| Formula | Space group | Theory | Mixing energy relative to Na<sub>2</sub>Ag<sub>2</sub>SeTe and Na<sub>2</sub>Ag<sub>2</sub>SeS in the P4mm structure [meV atom⁻¹] |
|---|---|---|---|
| tetragonal ordered NaAgSe<sub>0.5</sub>Te<sub>0.25</sub>S<sub>0.25</sub> | I4mm | GGA-PBE | 6.629 |